{"compound": "Pt5S2Se8", "space_group": "P-3m1", "system": "Bi substituting for Se (site 2 of 4), 1 in 32", "method": "PBE+D3(BJ)", "DOS near EF (about ±0.4 eV) [states/eV per atom]": 0.255}
{"compound": "AuPt", "space_group": "R3̄m, rhombohedral", "system": "neutral gold vacancy defect (VAu), 32-atom cell", "method": "r²SCAN", "DOS near EF (about ±0.4 eV) [states/eV per atom]": 0.678}
{"compound": "Rb₂KCsI₂Br₂", "space_group": "I4̄m2, tetragonal", "method": "MS2", "remark": "doubtful: it includes the strain energy of another functional's geometry", "E_form [eV per atom]": -1.79}
{"compound": "Sn₂AgCo", "space_group": "Pmn2₁, orthorhombic", "system": "(100) face, 7.8 Å film", "method": "r²SCAN", "work function [eV]": 4.09}
{"compound": "Sb4Se3Te3", "space_group": "Pm", "system": "sheet, 2 layers", "method": "r²SCAN+D4", "hole eff. mass (directional harmonic avg.) [m₀]": 2.917}
{"compound": "TiSe", "space_group": "P6₃/mmc, hexagonal", "method": "GGA-PBEsol", "E_form [eV per atom]": -1.21, "experiment": "TiSe (phase not stated): formation enthalpy = -222 kJ/mol, or -1.15 eV/atom (298.15 K, provisional value, uncertainty 42 kJ/mol, phase homogeneity range uncertain, calorimetry)"}
{"compound": "ZnPd₂La", "space_group": "P6₃/mmc, hexagonal", "system": "(101̄0) face, 3.8 Å film", "method": "r²SCAN", "DOS near EF (about ±0.2 eV) [states/eV per atom]": 0.631}
{"compound": "Zn₂MgCdSe₂Te₂", "space_group": "Cmm2, orthorhombic", "method": "HSE06@PBE", "calculated band gap Eg [eV]": 1.64}